Computed values

[r²SCAN] BaGeO3 in P212121: thermal pressure at 300 K (a) = 2.4 MPa/K, thermal pressure at 300 K (b) = 2.4 MPa/K, thermal pressure at 300 K (c) = 1.8 MPa/K
[r²SCAN] In2Ir4EuGe4 in I-42m, tetragonal: quadrupole coupling size (Ir) = 310 MHz, highest NQR line (Ir) = 156 MHz